Simulation summary

Task: estimate the PBEsol on HSE06 geometries result for the H_{i}-F_{i} associate in monoclinic zirconium oxide (space group P2_1/c) (charge -1, spin 1/2, about C1 symmetry, nucleus: Zr with 7 O at 2.08 to 2.27 Å, 3.24 Å from the atom with the most spin) (remark: hardly checked against measurements for such a metal; this charge is never the stable one; the orbital term is left out, and may be large; the isotropic part lacks core polarization).
Answer: anisotropic component (A∥ − A_iso)/2 of the ⁹¹Zr hyperfine tensor -5.35 MHz